First-principles data

baddeleyite (zirconia), Cl$_\text{O}$–Ga$_\text{Zr}$ center, charge -1, spin 1/2, on the O site with 3 Zr at a mean 2.09 Å, about C1 symmetry by HSE06 (remark: this charge is never the stable one) → integrated spin density summed over all Cl sites 0.01 electrons, integrated spin density summed over all Ga sites 0.00 electrons, integrated spin density summed over all O sites 0.29 electrons, integrated spin density summed over all Zr sites 0.70 electrons